Computed values

HSE06-D3(BJ)//r2SCAN+rVV10 predicts that the reaction O-H* + SiH4 → O-SiH3* + H2 on amorphous SiO2 with 4.1 OH/nm² (1.45 nm² cell) (remark: not checked against measurements; one patch of a glass that a learned potential made; the slab has a lower form) has a reaction energy (from the separated reactants to the adsorbed products) of -0.84 eV, a reaction energy (from the separated reactants to the separated products) of -0.80 eV and a desorption energy of the gaseous product of 0.05 eV.

rev-vdW-DF2 predicts that the MoSi2(10-11) surface reaction CH3C(CH)(CH3)N* → CH3C(CH)CH3* + N* (hexagonal crystal structure, Si-terminated slab) (remark: not checked against measurements) has a reaction energy (each species adsorbed separately) of 0.47 eV.

r2SCAN+rVV10 gives SiMe3(OH) adsorbed on bare RuAl(110) (coverage 1.00 per nm², intact) (remark: this method missed its lab check) an adsorption energy (negative if bound) of -1.04 eV.

PBEsol gives anatase TiO2:Y (2 Y replacing Ti, 1 O vacancy, 8-formula-unit cell) (lowest arrangement found, stress-free, space group P1, the ideal anatase cell's axes a ≤ b, single domain at 0 K and fixed strain) (remark: the same calculation in r2SCAN+rVV10 missed its lab check; the anatase cell is probably only metastable; the anatase cell is partly reconstructed) a permittivity between fields of ±1 MV/cm (along b) of 24.8, a polarization induced by 1 MV/cm (along b, in the stiffer sense) of 1.94 μC/cm², an energy density stored at 1 MV/cm (along b, in the stiffer sense) of 0.95 J/cm³, a polarization induced by 1 MV/cm (along b, in the softer sense) of 2.28 μC/cm² and an energy density stored at 1 MV/cm (along b, in the softer sense) of 1.19 J/cm³.

scalar-relativistic r2SCAN predicts that an isolated pair of neutral Ni and Sn atoms (lowest electronic state found, head-on collision, by centre-of-mass energy) (remark: not checked against measurements) has a distance of closest approach (at 1000 eV) of 0.619 Å and a distance of closest approach (at 3000 eV) of 0.4476 Å.

r2SCAN molecular dynamics predicts that the recoil ejection of Al from the surface of bare α-Al2O3(1-102) (kick along the outward normal to the Al atom, which has 5 Al-O bonds to the surface and lies 0.41 Å below the highest atom, 1.22 nm² cell at 0 K, one trajectory after a recoil of 19.8 eV) has a gain in potential energy (at 42.14 fs) of 12.79 eV, a gain in potential energy (at 51.17 fs) of 13.63 eV, a gain in potential energy (at 61.05 fs) of 14.06 eV, a gain in potential energy (at 71.77 fs) of 14.19 eV and a gain in potential energy (at 83.26 fs) of 14.66 eV.

CCSD(T) with measured sublimation enthalpies and rev-vdW-DF2's formation energy of the solid gives the reaction Ni(tmeda)Cl2(g) + Si2H6(g) → NiSi(s) + tmeda(g) + SiCl2(g) + 3 H2(g) (tmeda: tetramethylethylenediamine) a reaction enthalpy at 298 K of 0.00 eV.

r2SCAN+rVV10 gives Sn-doped monoclinic HfO2 (P21/c) with 6.25% of cation sites substituted (clamped to the polar phase's (111) plane at -2% biaxial strain, in its own lowest orientation, one quasi-random Hf30Sn2O64 cell) (remark: the monoclinic phase is strongly distorted) an effective coordination number of Sn of 5.9, a mean bond length of Sn of 2.061 Å, an effective coordination number of Hf of 6.4, a mean bond length of Hf of 2.107 Å, an effective coordination number of O of 3.3 and a mean bond length of O of 2.108 Å.